Computed values

crystal & symmetry & system & method & remark & theoretical tensile strength, taken at the first true-stress peak [GPa] & engineering strain corresponding to the ideal tensile strength [%] \\
\hline
RuSi & No. 221 & tensile axis [100], superimposed isotropic tension held at 2 GPa, remaining stresses relaxed, with the hydrostatically expanded crystal as the stress and strain reference & r2SCAN meta-GGA & not checked against measurements; in r2SCAN an instability sets in before the peak & 29.2 & 10.9 \\